Formula; Symmetry; Case; Method; Typical dNN(Cu–Cu) [angstrom]; Typical nearest-neighbor distance from Cu to Al [angstrom]; Typical dNN(Al–Al) [angstrom]
CuAl2; I4/mcm; antisite disorder, long-range order parameter 0.74, where 1 is ordered and 0 random; PBEsol; 2.43; 2.49; 2.69